{"formula": "Σ17(223) Cu GB with S_Cu at the loose site", "xc": "HSE06 (VASP, on a learned potential's structure, coarse mesh)", "segregation energy per defect [eV]": -0.0100}
{"formula": "a Σ13(320) grain boundary in Ir with Cl for its roomy atom", "xc": "r2SCAN (our DFT code, on a learned potential's structure, mesh ang: 24, spin orbit: True)", "segregation energy per defect [eV]": -3.24}
{"formula": "a Σ5(310) grain boundary in Mo with its tight atom taken out", "xc": "HSE06 (our DFT code, on a learned potential's structure, coarse mesh)", "segregation energy per defect [eV]": -3.38, "boundary energy [J/m²]": 2.10}
{"formula": "Ir Σ3(112) GB with P (site 2) and C (site 3) interstitials", "xc": "LDA (VASP, on a learned potential's structure, mesh ang: 32)", "segregation energy per defect [eV]": -1.41}
{"formula": "Σ5 twist (100) grain boundary in Cu with S in hole 2 and S in hole 3 and C for its roomy atom and its tight atom taken out", "xc": "r2SCAN", "segregation energy per defect [eV]": -0.32, "boundary energy [J/m²]": 0.78, "excess volume [Å]": 2.00, "specific resistance [fΩ m²]": 1.385}
{"formula": "a Σ5(210) grain boundary in Cu with O in hole 1", "xc": "r2SCAN (VASP, on a learned potential's structure, cutoff ev: 450, mesh ang: 32)", "segregation energy per defect [eV]": -1.04}
{"formula": "W Σ9(114) GB with interstitial B at site 1", "xc": "PET-MAD (a learned potential)", "segregation energy per defect [eV]": -3.48, "boundary energy [J/m²]": -0.22, "excess volume [Å]": 0.464}
{"formula": "Σ = 3 (111) boundary in iridium with one Si_Ir per 3× cell at the site of large free volume", "xc": "r2SCAN", "segregation energy per defect [eV]": -0.0500, "excess volume [Å]": 0.654}